monolayer H-MoTe2 on a polar monolayer of α-In2Se3, 2×2 on √3×√3 cells, rotated by 30°, the polar layer strained to fit, the polar layer's dipole towards H-MoTe2, which lies on its fourfold side; rev-vdW-DF2 (remark: not checked against measurements); computed band gap: 0.74 eV
Y-doped wurtzite AlN with Y on 41.7% of cation sites, stress-free, Al28Y20N48 SQS supercell, one configuration; hybrid DFT (HSE06) (remark: this method missed its lab check); computed band gap (counting any defect levels): 3.63 eV
Mg and Hf co-doped wurtzite Al0.67Sc0.33N (2.08% and 2.08% of cation sites, respectively), stress-free, Al30Sc16HfMgN48 SQS supercell, one configuration; DFT (LDA) (remark: the same calculation in HSE06 missed its lab check); computed band gap (counting any defect levels): 3.19 eV
gadolinium-doped tetragonal ZrO2 (space group P42/nmc) with Gd on 6.25% of its cation sites and compensating vacancies on 1.56% of its O sites, lattice-matched to the polar phase's (111) plane under -1% biaxial strain, own minimum-energy orientation, cation disorder from a single Zr30Gd2O63 SQS; r²SCAN+rVV10 (remark: not checked against measurements; 4f levels left out); computed band gap (counting any defect levels): 4.53 eV
Ba3Sn2O7 (I4/mmm); HSE06 on r²SCAN+rVV10 geometries; computed band gap: 3.64 eV
Pca2₁ ZrO2 with 3.12% Ti on the cation sites, zero stress, single Zr31TiO64 SQS, homogeneous polarization switching via the tetragonal phase; HSE06 on r²SCAN+rVV10 geometries; computed band gap (at the transition state): 4.97 eV
Ti-doped Pbcn Hf0.5Zr0.5O2 (6.25 cat.% Ti), lattice-matched to the polar phase's (001) plane under -1% biaxial strain, own minimum-energy orientation, cation disorder from a single Hf15Zr15Ti2O64 SQS; HSE06 on r²SCAN+rVV10 geometries (remark: not checked against measurements); computed band gap (counting any defect levels): 5.24 eV
an SnS-type monolayer of GeS, at -2% biaxial strain, relaxed from a polar start; HSE06 on r²SCAN+rVV10 geometries (remark: not checked against measurements); computed band gap: 2.24 eV
layered perovskite Sr3Ti2O7 (Ruddlesden-Popper) with 2 La in place of Sr and 2 Al in place of Ti for every 2 formula units, lowest arrangement found, stress-free, space group Cmcm; DD-PBE0 on r²SCAN+rVV10 geometries (remark: not checked against measurements); computed band gap: 4.96 eV
Al-substituted rutile TiO2 with interstitial hydrogen (8-f.u. supercell, 1 Al_Ti, 1 H_i), lowest-energy arrangement considered, (110) film with in-plane lattice parameters fixed to those of RuO2, SG P1; HSE06 on r²SCAN+rVV10 geometries (remark: not checked against measurements); computed band gap: 3.75 eV
NaCl-type ZnO with Mg substituting 25% of the cations, stress-free, Zn36Mg12O48 SQS supercell, one configuration; r²SCAN+rVV10 (remark: the same calculation in HSE06 missed its lab check); computed band gap (counting any defect levels): 2.17 eV
bilayer of α-In2Se3-type Ga2S3 (fourfold side down) in AbBcA BcCaB stacking, site letters run upward through the stack, cations lowercase and anions uppercase; HSE06 on r²SCAN+rVV10 geometries (remark: not checked against measurements); computed band gap: 1.12 eV
rutile-type TiO2 with 2 In and 2 Sb substituted on the Ti sublattice per 8-formula-unit cell, lowest-energy configuration found, relaxed to zero stress, space group C2/m; DD-PBE0 on r²SCAN+rVV10 geometries (remark: not checked against measurements); computed band gap: 3.45 eV
perovskite (BaTiO3)_8 cell with 1 Ba missing and Ta occupying 2 of the Ti positions, lowest-energy config. found, stress = 0, SG Cm; HSE06 on r²SCAN+rVV10 geometries (remark: not checked against measurements); computed band gap: 3.41 eV
polar orthorhombic (Pca21) ZrO2 with Al on 3.12% of the cation sites, Gd on 3.12% of the cation sites and compensating vacancies on 1.56% of the O sites, stress-free, one quasi-random Zr30AlGdO63 cell; hybrid DFT (HSE06) (remark: not checked against measurements; 4f levels left out); computed band gap (counting any defect levels): 5.27 eV
rs-GaN with 8.33 cation% Mg and 8.33 cation% Hf, stress-free, Ga40Mg4Hf4N48 SQS supercell, one configuration; HSE06 on r²SCAN+rVV10 geometries (remark: this method missed its lab check); computed band gap (counting any defect levels): 2.44 eV
antipolar orthorhombic (Pbca) ZrO2 with Si on 6.25% of the cation sites, with the dopants filling adjacent cation planes in turn, normal to the polar phase's b axis, stress-free, Zr30Si2O64 cell; HSE06 on r²SCAN+rVV10 geometries (remark: not checked against measurements); computed band gap (counting any defect levels): 5.25 eV
polar orthorhombic (Pca21) ZrO2 with Mg on 3.12% of the cation sites and compensating vacancies on 1.56% of the O sites, (001) film at +1% biaxial strain, one quasi-random Zr31MgO63 cell; DFT (PBEsol) (remark: not checked against measurements); computed band gap (counting any defect levels): 3.58 eV
Pca21-phase Hf0.5Zr0.5O2 doped with 3.12% La and 3.12% Al (cation-site basis) and containing 1.56% compensating O vacancies (O-site basis), stress-free, Hf15Zr15LaAlO63 SQS supercell, one configuration; hybrid DFT (HSE06) (remark: not checked against measurements); computed band gap (counting any defect levels): 5.09 eV
NaCl-type ZnO with Mg substituting 66.7% of the cations, stress-free, Mg32Zn16O48 SQS supercell, one configuration; r²SCAN+rVV10 (remark: the same calculation in HSE06 missed its lab check); computed band gap (counting any defect levels): 3.40 eV
NaCl-type Al0.75Sc0.25N with B substituting 2.08% of the cations, stress-free, Al35Sc12BN48 SQS supercell, one configuration; DFT (LDA) (remark: the same calculation in HSE06 missed its lab check); computed band gap (counting any defect levels): 1.65 eV
polar o-Hf0.5Zr0.5O2 with 6.25% of the cations replaced by Al and 1.56% of the O sites left vacant as compensation, lattice-matched to the polar phase's (111) plane under 0% biaxial strain, own minimum-energy orientation, cation disorder from a single Hf15Zr15Al2O63 SQS; r²SCAN+rVV10 (remark: not checked against measurements); computed band gap (counting any defect levels): 4.05 eV
m-HfO2 (P21/c) with Zr on 75% of cation sites, arranged so the dopants fill neighbouring cation planes in turn, the planes normal to the polar phase's b axis, no applied stress or strain, modeled with a Zr24Hf8O64 cell; r²SCAN+rVV10; computed band gap (counting any defect levels): 4.23 eV
stack of MoS2, WS2 and WS2 (bottom to top) in AbA BcB CaC stacking, site letters run upward, cations lowercase and anions uppercase, layers constrained to equal in-plane lattice constants; r²SCAN+rVV10 (remark: not checked against measurements); computed band gap: 1.00 eV
perovskite cell of 4 SrTiO3 units with 1 of its titanium atoms replaced by carbon, sp. gr. P1, zero external stress; DD-PBE0 on r²SCAN+rVV10 geometries (remark: not checked against measurements); computed band gap: 4.23 eV
CaTiO3 with the defect pyrochlore structure, unstressed I-42d structure; HSE06 on r²SCAN+rVV10 geometries (remark: not checked against measurements; the defect-pyrochlore cell's phonons weren't tested); computed band gap: 1.18 eV
rock-salt ZnO (Fm-3m); DD-PBE0 on r²SCAN+rVV10 geometries; computed band gap: 2.85 eV [measured: ZnO (phase not stated): band gap = 3.25 eV (host of activated phosphor)]
Pca2_1 ZrO2:Nb with 12.5% Nb and 3.12% charge-compensating vacancies, both on the cation sublattice, stress-free, Zr27Nb4O64 SQS supercell, one configuration; HSE06 on r²SCAN+rVV10 geometries (remark: not checked against measurements); computed band gap (counting any defect levels): 4.47 eV
Y-substituted rutile TiO2 with interstitial hydrogen (16-f.u. supercell, 1 Y_Ti, 1 H_i), stress-free P1 structure, lowest-energy arrangement identified; DD-PBE0 on r²SCAN+rVV10 geometries (remark: not checked against measurements; the rutile cell can't hold a distortion that may lower it); computed band gap: 3.18 eV
(10-10)-oriented 180° domain wall in ZnS with the wurtzite structure, m-plane IDB*, -4% basal-plane biaxial strain; HSE06 on r²SCAN+rVV10 geometries (remark: not checked against measurements; small changes of the gap are unreliable); computed band gap (of a single domain, on the supercell's k-mesh): 3.28 eV; computed band gap (with the walls, on the supercell's k-mesh): 3.36 eV; VBM energy measured from the VBM of a single domain: -0.01 eV; CBM relative to the single-domain CBM: 0.07 eV
antipolar orthorhombic (Pbca) ZrO2 co-doped with 12.5 cat.% Ga and 12.5 cat.% Nb, stress-free, Zr24Ga4Nb4O64 SQS supercell, one configuration; HSE06 on r²SCAN+rVV10 geometries (remark: not checked against measurements); computed band gap (counting any defect levels): 4.53 eV
P21/c ZrO2 with 6.25% of the cations replaced by Er, charge-balanced by O vacancies at 1.56% site concentration, stress-free, Zr30Er2O63 SQS supercell, one configuration; hybrid DFT (HSE06) (remark: not checked against measurements; 4f levels left out); computed band gap (counting any defect levels): 5.20 eV